* antimony volume diffusion in crystalline fcc copper: RPBE (remark: the same calculation in r2SCAN missed its lab check) energy of Sb in the substitutional position above its ground-state configuration there 0.00 eV, relative energy of the substitutional Sb–vacancy pair on Cu sites, referenced to the most stable Sb state there 0.65 eV